formula	space group	case	method	result
Ag2CuTaTe4	P-42m, No. 111	-	r²SCAN	total magnetic moment per atom 0.00 μB/atom
Sc4Ti3WN8	R-3m, No. 166	-	PBEsol	bulk elastic modulus 268 GPa
MgPt2Al2	P-3m1, No. 164	-	HSE06	density 9.35 g/cm^3; energy relative to competing phases 48 meV atom⁻¹
La3Pd12ThS16	Fm-3	-	r²SCAN	bulk elastic modulus 110 GPa
Ni3Sn	Pmmn, No. 59	-	r²SCAN	total magnetic moment per atom 0.00 μB/atom
cobalt(III) phosphate (CoPO4)	Cmcm, No. 63	spin polarization neglected	r²SCAN	formation energy per atom -1.84 eV per atom
TiTaN	P21/m, No. 11	dilute Cu solute	r²SCAN	solution energy of Cu relative to its pure element 2.27 eV; solution energy of Cu referenced to its chemical potential at saturation 2.44 eV; V(cell with one Cu solute) − V(pristine cell) -0.1 Å3; ΔH_sol(saturation) − ΔH_sol(elemental reference) 0.17 eV
(0001)-oriented AcSBr surface	R-3m, No. 166	-	r²SCAN+rVV10	ionization potential 6.44 eV
Ni3Zr8N8S8	R-3m, No. 166	-	r²SCAN	formation energy per atom -1.51 eV per atom
(112)-oriented HfZr2 surface	Cmcm, No. 63	-	r²SCAN	vacuum work function 3.43 eV
Ta5SeS	I4mm	-	r²SCAN+D4	exfoliation energy (E_exf) 29.2 meV/Å²; non-dispersion part of the exfoliation energy 11.0 meV/Å²
Ba5W4O15	P63/mmc, No. 194	-	r²SCAN+rVV10	largest site-resolved magnetic moment 0.36 μ_B; net magnetization 0.00 T; magnitude of the spin polarization at the Fermi level 0.00 %; energy of the lowest non-ferromagnetic order relative to the ferromagnetic state -5 meV per magnetic atom